Calculated properties

oxidative attack of H2O2 on the Ge–Si bond of the GeH2(OH)–SiH3 cluster model of SiGe in water, 3 additional explicit water molecules, 1 M etchant, stepwise oxidation; LC-ωPBE-D3(BJ)/SMD//B3LYP-D4 (remark: this method missed its lab check; ωB97M-V's barriers for Ge and SiGe are far above those from measured etch rates); Gibbs energy barrier at 25 °C (largest rise from the reactants or any minimum reached first) 125.0 kJ/mol; log10 of the Eyring rate per bond in s⁻¹ (25 °C, 1 mol/L of etchant) -9.1
the aqueous oxidation of the Si-Si bond of SiH2(OH)-SiH2F (a cluster model of silicon) by H2O2, 3 further explicit waters, etchant at 1 mol/L, an alternative to the lowest path found, multistep oxidation; DLPNO-CCSD(T)/CBS//B3LYP-D4 plus ωB97M-V/SMD solvation (remark: this method missed its lab check); Gibbs energy barrier at 25 °C (largest rise from the reactants or any minimum reached first) 98.0 kJ/mol
Ga–N bond cleavage in Ga(OH)2(H2O)-NH2 (a cluster model of GaN) by OH⁻ in aqueous solution, reactants plus 3 explicit H2O, etchant conc. 1 M, hydrolysis route; r²SCAN-D4/SMD//B3LYP-D4 (remark: this method missed its lab check; the metal has fewer neighbors than in many solids, so may react far more easily than its film; the metal may hold too few waters; ωB97M-V's barriers on metals are below measured ones); Gibbs energy barrier at 25 °C (largest rise from the reactants or any minimum reached first) 8.5 kJ/mol; log10 of the Eyring rate per bond in s⁻¹ (25 °C, 1 mol/L of etchant) 11.3
Si–O bond cleavage in Si(OSiH3)(OH)2-OSiH3 (a cluster model of SiO2) by H2PO4⁻ in aqueous solution, microsolvated by 3 extra waters, 1 mol/L etchant, associative route; r²SCAN-D4/SMD//B3LYP-D4 (remark: this method missed its lab check); Gibbs energy barrier at 25 °C (largest rise from the reactants or any minimum reached first) 46.3 kJ/mol; log10 of the Eyring rate per bond in s⁻¹ (25 °C, 1 mol/L of etchant) 4.7
the aqueous cleavage of the Si-N bond of Si(OH)3-NH2 (a cluster model of silicon nitride) by water, 6 further explicit waters, in pure water, associative path; ωB97M-V/SMD//B3LYP-D4 (remark: this method missed its lab check; ωB97M-V's Si-N barriers are far below those from measured etch rates); Gibbs energy barrier at 25 °C (largest rise from the reactants or any minimum reached first) 49.6 kJ/mol; log10 of the Eyring rate per bond in s⁻¹ (25 °C, in pure water) 4.1
the aqueous cleavage of the B-O bond of B(OH)F-OSi(OH)3 (a cluster model of borosilicate glass) by F⁻, 3 further explicit waters, etchant at 1 mol/L, an alternative to the lowest path found, associative path; DLPNO-CCSD(T)/CBS//B3LYP-D4 plus ωB97M-V/SMD solvation (remark: this method missed its lab check); Gibbs energy barrier at 25 °C (largest rise from the reactants or any minimum reached first) 108.6 kJ/mol
Ge–Si hydrolysis (cluster: Ge(SiH3)2(OH)-SiH3, model for: SiGe, reagent and solvent: water), 3 additional explicit water molecules, pure water, direct pathway without an adduct, not the lowest path found; LC-ωPBE-D3(BJ)/SMD//B3LYP-D4 (remark: this method missed its lab check; ωB97M-V's barriers for Ge and SiGe are far above those from measured etch rates); Gibbs energy barrier at 25 °C (largest rise from the reactants or any minimum reached first) 176.7 kJ/mol
aqueous oxidation of the Si-C bond of Si(OSiH3)3-CH3 (a cluster model of a low-k organosilicate) by peracetic acid, 3 additional explicit water molecules, 1 M etchant, stepwise oxidation; PBE0-D3(BJ)/SMD//B3LYP-D4 (remark: this method missed its lab check); Gibbs energy barrier at 25 °C (largest rise from the reactants or any minimum reached first) 151.5 kJ/mol; log10 of the Eyring rate per bond in s⁻¹ (25 °C, 1 mol/L of etchant) -13.8
the aqueous cleavage of the Si-O bond of Si(CH3)3-OSiH3 (a cluster model of a low-k organosilicate) by water (helped by H2SO4), 3 further explicit waters, etchant at 1 mol/L, its parts already together, associative path; ωB97M-V/C-PCM//B3LYP-D4 (remark: this method missed its lab check); Gibbs energy barrier at 25 °C (largest rise from the reactants or any minimum reached first) 86.2 kJ/mol; log10 of the Eyring rate per bond in s⁻¹ (25 °C, 1 mol/L of preassociated etchant) -2.3
Ge–O bond cleavage in Ge(OH)3-OGeH3 (a cluster model of GeO2) by OH⁻ in aqueous solution, microsolvated by 3 extra waters, 1 mol/L etchant, associative route; ωB97M-V/SMD//B3LYP-D4 (remark: this method missed its lab check); Gibbs energy barrier at 25 °C (largest rise from the reactants or any minimum reached first) 39.2 kJ/mol; log10 of the Eyring rate per bond in s⁻¹ (25 °C, 1 mol/L of etchant) 5.9
the aqueous cleavage of the Si-N bond of Si(NH2)2-NH in the ring Si(NH2)2NH(SiH2NH)2 (a cluster model of silicon nitride) by water (helped by H3PO4), 3 further explicit waters, etchant at 1 mol/L, associative path; r²SCAN-D4/SMD//B3LYP-D4 (remark: this method missed its lab check; another path, with a much lower barrier, may be taken instead; ωB97M-V's Si-N barriers are far below those from measured etch rates); Gibbs energy barrier at 25 °C (largest rise from the reactants or any minimum reached first) 44.6 kJ/mol; log10 of the Eyring rate per bond in s⁻¹ (25 °C, 1 mol/L of etchant) 5.0
aqueous oxidation of the Si-H bond of Si(NH2)3-H (a cluster model of hydrogen-rich nitride or polysilazane) by H2O2, 3 additional explicit water molecules, 1 M etchant, stepwise oxidation; r²SCAN-D4/SMD//B3LYP-D4 (remark: this method missed its lab check; probably overstates the barrier, as another protonated group would leave first); Gibbs energy barrier at 25 °C (largest rise from the reactants or any minimum reached first) 58.8 kJ/mol; log10 of the Eyring rate per bond in s⁻¹ (25 °C, 1 mol/L of etchant) 2.5
In–N bond rupture by aqueous HF attack on the [In(OH)3–NH2]⁻ cluster used to model InN in alkali, 1 M etchant, 3 more waters treated explicitly, bond from the metal to the incoming group forms first; PBE0-D3(BJ)/SMD//B3LYP-D4 (remark: this method missed its lab check; the metal has fewer neighbors than in many solids, so may react far more easily than its film; the metal may hold too few waters; ωB97M-V's barriers on metals are below measured ones); Gibbs energy barrier at 25 °C (largest rise from the reactants or any minimum reached first) 35.5 kJ/mol; log10 of the Eyring rate per bond in s⁻¹ (25 °C, 1 mol/L of etchant) 6.6
oxidative attack of H2O2 on the Si–Si bond of SiH2(OH)–Si(OH)3 (a cluster representing silicon) in water, +3 explicit H₂O, c(etchant) = 1 mol/L, stepwise oxidation, alternative to the most favorable path found; ωB97M-V/C-PCM//B3LYP-D4 (remark: this method missed its lab check); Gibbs energy barrier at 25 °C (largest rise from the reactants or any minimum reached first) 92.2 kJ/mol
aqueous In(OH)F(H2O)-NHIn(OH)2(H2O) + HF + H3O⁺ reaction (In–N cleavage, InN cluster model), with 3 extra waters treated explicitly, 1 mol L⁻¹ preassembled etchant, metal first coordinates the incoming group; r²SCAN-D4/SMD//B3LYP-D4 (remark: this method missed its lab check; the metal has fewer neighbors than in many solids, so may react far more easily than its film; the metal may hold too few waters; ωB97M-V's barriers on metals are below measured ones; forms with a further bridge, which can be much lower, were left out); Gibbs energy barrier at 25 °C (largest rise from the reactants or any minimum reached first) 79.4 kJ/mol; log10 of the Eyring rate per bond in s⁻¹ (25 °C, 1 mol/L of preassociated etchant) -1.1
aqueous cleavage of the Ti-N bond of Ti(OOH)(OH)2-NHTi(OH)3 (a cluster model of titanium nitride in peroxide) by F⁻, 1 M etchant, 3 more waters treated explicitly, bond from the metal to the incoming group forms first; LC-ωPBE-D3(BJ)/SMD//B3LYP-D4 (remark: this method missed its lab check; the metal has fewer neighbors than in many solids, so may react far more easily than its film; the metal may hold too few waters; ωB97M-V's barriers on metals are below measured ones; forms with a further bridge, which can be much lower, were left out); Gibbs energy barrier at 25 °C (largest rise from the reactants or any minimum reached first) 36.4 kJ/mol; log10 of the Eyring rate per bond in s⁻¹ (25 °C, 1 mol/L of etchant) 6.4
Sn–O bond cleavage in Sn(OH)3-OSn(OH)3 (a cluster model of SnO2) by OH⁻ in aqueous solution, reactants plus 6 explicit H2O, etchant conc. 1 M, hydrolysis route; PBE0-D3(BJ)/SMD//B3LYP-D4 (remark: this method missed its lab check; rough, as its top isn't a saddle; the metal has fewer neighbors than in many solids, so may react far more easily than its film; the metal may hold too few waters; ωB97M-V's barriers on metals are below measured ones; forms with a further bridge, which can be much lower, were left out); Gibbs energy barrier at 25 °C (largest rise from the reactants or any minimum reached first) 28.7 kJ/mol; log10 of the Eyring rate per bond in s⁻¹ (25 °C, 1 mol/L of etchant) 7.8
cleavage of the Si–C bond in Si(OSiH3)3-CH3, a molecular model of low-k organosilicate glass, by aqueous HF + H3O⁺, associative reaction path, 1 M etchant as a preformed complex, 3 added explicit waters; ωB97M-V/C-PCM//B3LYP-D4 (remark: this method missed its lab check); Gibbs energy barrier at 25 °C (largest rise from the reactants or any minimum reached first) 183.7 kJ/mol; log10 of the Eyring rate per bond in s⁻¹ (25 °C, 1 mol/L of preassociated etchant) -19.4
Si(OSiH3)2F-OSiH3 + OH⁻ + N(CH3)4⁺ reaction (aqueous, Si-O cleavage, SiO2 cluster model), associative reaction path, 1 M etchant as a preformed complex, 3 added explicit waters; LC-ωPBE-D3(BJ)/SMD//B3LYP-D4 (remark: this method missed its lab check); Gibbs energy barrier at 25 °C (largest rise from the reactants or any minimum reached first) 47.2 kJ/mol; log10 of the Eyring rate per bond in s⁻¹ (25 °C, 1 mol/L of preassociated etchant) 4.5
Ge–H bond cleavage in the germanium cluster model GeH(GeH3)2-H by OH⁻ in aqueous solution, direct mechanism with no adduct intermediate, 6 additional explicit waters, etchant concentration 1 mol/L; ωB97M-V/C-PCM//B3LYP-D4 (remark: this method missed its lab check; ωB97M-V's barriers for Ge and SiGe are far above those from measured etch rates); Gibbs energy barrier at 25 °C (largest rise from the reactants or any minimum reached first) 126.4 kJ/mol; log10 of the Eyring rate per bond in s⁻¹ (25 °C, 1 mol/L of etchant) -9.4
aqueous cleavage of the Ga-O bond of Ga(OH)2(H2O)-OIn(OH)2(H2O) (a cluster model of an oxide of In, Ga, Zn or Sn, such as IGZO or ITO) by oxalic acid, 1 M etchant, 3 more waters treated explicitly, bond from the metal to the incoming group forms first; LC-ωPBE-D3(BJ)/SMD//B3LYP-D4 (remark: this method missed its lab check; the metal has fewer neighbors than in many solids, so may react far more easily than its film; the metal may hold too few waters; ωB97M-V's barriers on metals are below measured ones; forms with a further bridge, which can be much lower, were left out); Gibbs energy barrier at 25 °C (largest rise from the reactants or any minimum reached first) 44.0 kJ/mol; log10 of the Eyring rate per bond in s⁻¹ (25 °C, 1 mol/L of etchant) 5.1
the aqueous cleavage of the Si-O bond of Si(CH3)2(OH)-OSiH3 (a cluster model of a low-k organosilicate) by HF, 3 further explicit waters, etchant at 1 mol/L, an alternative to the lowest path found, associative path; ωB97M-V/SMD//B3LYP-D4 (remark: this method missed its lab check); Gibbs energy barrier at 25 °C (largest rise from the reactants or any minimum reached first) 83.5 kJ/mol
the aqueous cleavage of the Si-N bond of SiF3-NHSiH3 (a cluster model of silicon nitride) by F⁻, 3 further explicit waters, etchant at 1 mol/L, an alternative to the lowest path found, associative path; DLPNO-CCSD(T)/CBS//B3LYP-D4 plus ωB97M-V/SMD solvation (remark: this method missed its lab check; ωB97M-V's Si-N barriers are far below those from measured etch rates); Gibbs energy barrier at 25 °C (largest rise from the reactants or any minimum reached first) 64.9 kJ/mol
aqueous oxidation of the Si-H bond of Si(NH2)3-H (a cluster model of hydrogen-rich nitride or polysilazane) by peracetic acid, 3 additional explicit water molecules, 1 M etchant, stepwise oxidation; ωB97M-V/C-PCM//B3LYP-D4 (remark: this method missed its lab check; probably overstates the barrier, as another protonated group would leave first); Gibbs energy barrier at 25 °C (largest rise from the reactants or any minimum reached first) 56.4 kJ/mol; log10 of the Eyring rate per bond in s⁻¹ (25 °C, 1 mol/L of etchant) 2.9